Calculated properties

| crystal | system | theory | remark | result |
|---|---|---|---|---|
| low-density amorphous InGaZnO<sub>4</sub> (5.24 g/cm³) | O vacancy (charge +1; the missing O was bonded to 1 In, 1 Ga and 1 Zn; nearest metals Ga at 1.6 Å, Zn at 2.4 Å, In at 3.3 Å, Zn at 3.3 Å and Zn at 3.4 Å) | r2SCAN | not checked against measurements; a learned potential made the glass; this form is never the stable one in HSE06 | square root of the second central moment of the full EPR spectrum due to In, Ga and H hyperfine interactions 100.5 mT; square root of the second central moment of the full EPR spectrum due to In, Ga and H hyperfine interactions without the nucleus contributing most 9.9 mT; spin participation number divided by the number of atoms in the cell (N ≈ 170) 0.029 |
| amorphous Ga-Zn oxide (Ga:Zn = 5:1) | O vacancy holding one H (charge 0; as H on metal; the missing O was bonded to 3 Ga; nearest metals Ga at 1.6 Å, Ga at 1.8 Å, Ga at 2.3 Å, Ga at 3.4 Å and Ga at 3.5 Å) | LAK on r²SCAN geometries | not checked against measurements; a learned potential made the glass; this form is never the stable one in HSE06 | square root of the second central moment of the full EPR spectrum due to In, Ga and H hyperfine interactions 166.9 mT; square root of the second central moment of the full EPR spectrum due to In, Ga and H hyperfine interactions without the nucleus contributing most 8.6 mT; spin participation number divided by the number of atoms in the cell (N ≈ 170) 0.021 |
| amorphous In-Ga-Zn-O (In:Ga:Zn = 1:3:6) | O vacancy holding one H (charge 0; as H on metal; the missing O was bonded to 1 Ga and 3 Zn; nearest metals Ga at 1.8 Å, Zn at 1.9 Å, Zn at 2.4 Å, Zn at 2.7 Å and Ga at 2.9 Å) | r2SCAN | not checked against measurements; a learned potential made the glass; it may ionize in a larger cell; this form is never the stable one in HSE06 | square root of the second central moment of the full EPR spectrum due to In, Ga and H hyperfine interactions 66.3 mT; square root of the second central moment of the full EPR spectrum due to In, Ga and H hyperfine interactions without the nucleus contributing most 40.7 mT; spin participation number divided by the number of atoms in the cell (N ≈ 150) 0.063 |
| amorphous indium zinc oxide with an atomic In:Zn ratio of 5:1 | O vacancy holding two H (charge +1; as two H on metals; the missing O was bonded to 3 In; nearest metals In at 2.1 Å, In at 2.1 Å, In at 2.2 Å, Zn at 3.3 Å and Zn at 3.4 Å) | LAK on r²SCAN geometries | not checked against measurements; a learned potential made the glass; the structure isn't a minimum in HSE06; this form is never the stable one in HSE06 | square root of the second central moment of the full EPR spectrum due to In, Ga and H hyperfine interactions 17.5 mT; square root of the second central moment of the full EPR spectrum due to In, Ga and H hyperfine interactions without the nucleus contributing most 12.9 mT; spin participation number divided by the number of atoms in the cell (N ≈ 170) 0.036 |
| amorphous In-Ga-Zn-O (In:Ga:Zn = 2:3:1) | O vacancy (charge +1; the missing O was bonded to 2 Ga and 1 Zn; nearest metals Ga at 1.8 Å, Zn at 2.1 Å, Ga at 2.2 Å, Zn at 2.8 Å and Ga at 3.2 Å) | r2SCAN | not checked against measurements; a learned potential made the glass; it may ionize in a larger cell; this form is never the stable one in HSE06 | square root of the second central moment of the full EPR spectrum due to In, Ga and H hyperfine interactions 108.9 mT; square root of the second central moment of the full EPR spectrum due to In, Ga and H hyperfine interactions without the nucleus contributing most 24.5 mT; spin participation number divided by the number of atoms in the cell (N ≈ 170) 0.036 |
| amorphous Ga2O3 | O vacancy holding one H (charge 0; as H on metal; the missing O was bonded to 3 Ga; nearest metals Ga at 1.7 Å, Ga at 2.0 Å, Ga at 2.2 Å, Ga at 3.0 Å and Ga at 3.4 Å) | r2SCAN | not checked against measurements; a learned potential made the glass; this form is never the stable one in HSE06 | square root of the second central moment of the full EPR spectrum due to In, Ga and H hyperfine interactions 73.6 mT; square root of the second central moment of the full EPR spectrum due to In, Ga and H hyperfine interactions without the nucleus contributing most 45.5 mT; spin participation number divided by the number of atoms in the cell (N ≈ 180) 0.050 |
| amorphous indium gallium oxide with an atomic In:Ga ratio of 1:1 | O vacancy (charge +1; the missing O was bonded to 1 In and 2 Ga; nearest metals Ga at 1.7 Å, In at 1.9 Å, Ga at 2.5 Å, Ga at 3.3 Å and In at 3.4 Å) | r2SCAN | not checked against measurements; a learned potential made the glass; this form is never the stable one in HSE06 | square root of the second central moment of the full EPR spectrum due to In, Ga and H hyperfine interactions 214.0 mT; square root of the second central moment of the full EPR spectrum due to In, Ga and H hyperfine interactions without the nucleus contributing most 33.3 mT; spin participation number divided by the number of atoms in the cell (N ≈ 180) 0.045 |
| amorphous In-Ga-Zn-O (In:Ga:Zn = 4:2:3) | O vacancy (charge +1; the missing O was bonded to 2 In and 2 Zn; nearest metals In at 2.0 Å, Zn at 2.2 Å, Zn at 2.6 Å, In at 3.2 Å and In at 3.5 Å) | HSE06 on r²SCAN geometries | not checked against measurements; a learned potential made the glass; it may ionize in a larger cell; this form is never the stable one in HSE06 | square root of the second central moment of the full EPR spectrum due to In, Ga and H hyperfine interactions 430.1 mT; square root of the second central moment of the full EPR spectrum due to In, Ga and H hyperfine interactions without the nucleus contributing most 66.3 mT; spin participation number divided by the number of atoms in the cell (N ≈ 170) 0.059 |